Simulation summary

interstitial H2 in a-InGaZnO4, mean over sites beside voids, Fermi level at the conduction band minimum, against H2 gas; DFT-HSE06 (remark: a learned potential made the glass; not checked against measurements); energy of formation at charge 0 with H2 remaining intact 0.20 eV
Al(CH3)2ClI adsorbed on Al-terminated γ-TiAl(110); rev-vdW-DF2 (remark: this method missed its lab check); energy of formation from Al(s), CH4(g), HCl(g), HI(g) and H2(g) -2.43 eV
molecular N2 interstitial defect in amorphous GaZnO (Ga/Zn = 1/1), at a site beside a void where it rests at charge 0 as an N2 molecule, with N bonded to no metal, and N bonded to no metal, Fermi level at the conduction band minimum, against N2 gas; HSE06 (relaxed in HSE06) (remark: a learned potential made the glass; not checked against measurements; without dispersion; one site in one model); charged-state formation energy (q = 0) 0.95 eV
SiH2OH adsorbed on Si-terminated Mo3Si(110); optB88-vdW//rev-vdW-DF2 (remark: the same calculation in rev-vdW-DF2 missed its lab check); E_f [H2O(g)/SiH4(g)/H2(g) reference] -1.78 eV
H_i point defect near the interface of a-Al2O3 on a-In3GaZn2O8, 6.8 Å into the amorphous In3GaZn2O8 from interface 2, bonded to 1 O at charge +1, bonded to 1 In + 1 Zn at charge -1, Fermi level at the VBM of amorphous In3GaZn2O8, against H2 molecules; DFT-r2SCAN (remark: one site in one model; not checked against measurements); ΔHf (q = +1) -2.64 eV; ΔHf (q = -1) 2.44 eV
CH3CH2CH2C(ads) on TiSi(210) (Si-term., b < c < a); rev-vdW-DF2 (remark: this method missed its lab check); formation energy with CH4(g) and H2(g) as reference states 2.74 eV
CHNH2 on Mo(111); rev-vdW-DF2 (remark: this method missed its lab check); E_f [CH4(g)/NH3(g)/H2(g) reference] 0.61 eV
CH2CCHC adsorbed on Rh(111); rev-vdW-DF2 (remark: this method missed its lab check); formation energy with CH4(g) and H2(g) as reference states 3.84 eV
O interstitial in amorphous In-Ga-Zn-O (In:Ga:Zn = 4:1:1), mean over 3 sites with 4 In around the defect's anion, Fermi level at the conduction band minimum, against ½O2; DFT-HSE06 (remark: a learned potential made the glass; not checked against measurements, and a related check on crystals missed); charged-state formation energy (q = -2) -0.32 eV
atomic Ni adsorbed on Ni(111); r2SCAN+rVV10//rev-vdW-DF2 (remark: the same calculation in rev-vdW-DF2 missed its lab check); formation energy relative to Ni(s) 1.26 eV
F on O's site in amorphous In-Zn oxide (In:Zn = 1:1), at an O site originally bonded to In at 2.10 Å, In at 2.14 Å, In at 2.17 Å, In at 2.18 Å, Fermi level at the conduction band minimum, against ½F2 and ½O2; DD-PBE0 (remark: a learned potential made the glass; not checked against measurements; one site in one model); charged-state formation energy (q = +1) -0.78 eV; charged-state formation energy (q = -1) 1.11 eV
CHCHCHCC on Ru(10-11); optB88-vdW//rev-vdW-DF2 (remark: the same calculation in rev-vdW-DF2 missed its lab check); formation energy with CH4(g) and H2(g) as reference states 4.24 eV
AlHCl adsorbed on RhAl(110) exposing both Al and Rh atoms; rev-vdW-DF2 (remark: this method missed its lab check; a bond is so stretched that an adsorbate may be little more than its pieces); formation energy using bulk aluminum and the gas-phase HCl molecule as references -2.99 eV
oxygen vacancy near the a-Al2O3/β-Ga2O3(-201) interface, 1.9 Å into the amorphous Al2O3 from interface 2, at a site bonded to 3 Al, Fermi level at the VBM of β-Ga2O3, against O2 molecules; DFT-r2SCAN (remark: one site in one model; a lower structure may be missing; not checked against measurements); ΔHf (q = +2) -0.51 eV
SiH2I on Si-terminated tetragonal MoSi2(112) with 19.4 preadsorbed Mo atoms per nm², 1.24 nm² cell; rev-vdW-DF2 (remark: this method missed its lab check on clean surfaces; the surface itself rearranges; an adsorbed state may be short-lived); E_f [SiH4(g)/HI(g)/H2(g) reference] -3.58 eV; shift in adsorption energy vs. the clean surface (positive if weaker) -1.86 eV
CH2CCH adsorbed on Si-terminated MnP-type RhSi(011) (axes b < a < c); rev-vdW-DF2 (remark: this method missed its lab check); formation energy with CH4(g) and H2(g) as reference states 3.54 eV
interstitial O in amorphous In-Ga-Zn oxide (In:Ga:Zn = 2:3:1), at a site where it rests at charge 0 as a peroxide ion, with O bonded to In at 2.10 Å, In at 2.13 Å, and O bonded to Ga at 1.91 Å, In at 2.33 Å, Fermi level at the conduction band minimum, against ½O2; DFT-r2SCAN (remark: a learned potential made the glass; not checked against measurements, and a related check on crystals missed; a single hole may be bound too weakly; one site in one model; a lower form of another sort isn't counted); charged-state formation energy (q = -1) 0.18 eV
CH3N adsorbed on Ni/Si-terminated NiSi(111); optB88-vdW//rev-vdW-DF2 (remark: the same calculation in rev-vdW-DF2 missed its lab check); E_f [CH4(g)/NH3(g)/H2(g) reference] 0.03 eV
CH* on Al/Sc-terminated Al3Sc(111) precovered with 13.8 N*/nm², 1.16 nm² cell; optB88-vdW//rev-vdW-DF2 (remark: the same calculation in rev-vdW-DF2 missed its lab check on clean surfaces; the surface itself rearranges; the layer rearranges into a higher form than its reference, and a lower one may exist; an adsorbed state may be short-lived; the layer has a lower arrangement that the search missed; the layer is metastable); formation energy with CH4(g) and H2(g) as reference states 0.71 eV; shift in adsorption energy vs. the clean surface (positive if weaker) -0.50 eV
CH2NC adsorbed on CoSi(100) exposing both Co and Si atoms; r2SCAN+rVV10//rev-vdW-DF2 (remark: the same calculation in rev-vdW-DF2 missed its lab check; the slab's lower magnetic state isn't used); E_f [CH4(g)/NH3(g)/H2(g) reference] 3.45 eV
Al(CH3CH(CH2)CH3)(dmap) adsorbed on Al/Ni-terminated NiAl(110), dmap: 1-dimethylamino-2-propoxide; rev-vdW-DF2 (remark: this method missed its lab check); energy of formation from Al(s), CH4(g), H2O(g), NH3(g) and H2(g) 3.61 eV
CH2C(CH2)C(CH)CH* on mixed Ru/Si-terminated RuSi(110) (CsCl structure); rev-vdW-DF2 (remark: this method missed its lab check; the surface itself rearranges); formation energy with CH4(g) and H2(g) as reference states 6.96 eV
germanium vacancy (V_Ge) near the interface of SiO2 with (001)-oriented Si0.75Ge0.25 biaxially strained to match silicon, 6.3 Å into the Si0.75Ge0.25 from interface 1, at a site bonded to 1 Ge + 3 Si, Fermi level at the VBM of Si0.75Ge0.25, against Ge; DFT-HSE06 (remark: one site in one model; not checked against measurements); ΔHf (q = 0) 3.90 eV; ΔHf (q = -1) 4.27 eV
CH3NH on the Si-terminated C49-TiSi2(021) surface (a < c < b); rev-vdW-DF2 (remark: this method missed its lab check); E_f [CH4(g)/NH3(g)/H2(g) reference] -0.49 eV
BBB adsorbed on IrAl(110) exposing both Al and Ir atoms; RPBE//rev-vdW-DF2 (remark: the same calculation in rev-vdW-DF2 missed its lab check); formation energy with BH3(g) and H2(g) as reference states -1.76 eV
N on O's site in amorphous In-Ga-Zn oxide (In:Ga:Zn = 5:1:3), at an O site originally bonded to Zn at 2.10 Å, In at 2.10 Å, In at 2.12 Å, In at 2.33 Å, Fermi level at the conduction band minimum, against ½N2 and ½O2; DD-PBE0 (remark: a learned potential made the glass; not checked against measurements, and a related check on crystals missed; one site in one model); charged-state formation energy (q = +1) 6.34 eV; charged-state formation energy (q = -1) 3.76 eV
incoming O atom adsorbed on Ir(111) with 5.0 O per nm² already on the surface, 1.61 nm² cell; r2SCAN+rVV10//rev-vdW-DF2 (remark: the same calculation in rev-vdW-DF2 missed its lab check on clean surfaces); formation energy with H2O(g) and H2(g) as reference states 0.70 eV
W(C2H5)F adsorbed on W(110); RPBE//rev-vdW-DF2 (remark: the same calculation in rev-vdW-DF2 missed its lab check); E_form using solid W and CH4, HF and H2 gases as references 0.76 eV
CCHCCHCO adsorbed on Co(0001); r2SCAN+rVV10//rev-vdW-DF2 (remark: the same calculation in rev-vdW-DF2 missed its lab check; its magnetic state may differ from rev-vdW-DF2's); E_f [CH4(g)/H2O(g)/H2(g) reference] 7.48 eV
interstitial H near the interface of amorphous Al2O3 on amorphous InGa3Zn2O8, 0.6 Å into the amorphous Al2O3 from interface 1, bonded to 1 O at charge +1, bonded to 2 O at charge -1, Fermi level at the VBM of amorphous InGa3Zn2O8, against H2 molecules; DFT-r2SCAN (remark: one site in one model; the H stays a proton, with its electrons on the stack's own atoms; not checked against measurements); ΔHf (q = 0) 2.05 eV; ΔHf (q = -1) 2.92 eV
N-for-O substitution in amorphous Ga-Zn oxide with 2 Ga to every 1 Zn, at an O site originally bonded to Ga at 1.89 Å, Ga at 1.93 Å, Ga at 1.96 Å, Fermi level at the conduction band minimum, against ½N2 and ½O2; DD-PBE0 (remark: a learned potential made the glass; not checked against measurements, and a related check on crystals missed; one site in one model; includes a lasting rearrangement of the glass); charged-state formation energy (q = +1) 6.59 eV; charged-state formation energy (q = -1) 2.46 eV
nitrogen incorporated in place of oxygen in an amorphous oxide of In, Ga and Zn in the atomic ratio 3:2:1, at an O site originally bonded to Ga at 1.84 Å, In at 2.08 Å, In at 2.11 Å, Fermi level at the conduction band minimum, against ½N2 and ½O2; HISS (remark: a learned potential made the glass; not checked against measurements, and a related check on crystals missed; a single hole may be bound too weakly; one site in one model); charged-state formation energy (q = 0) 4.71 eV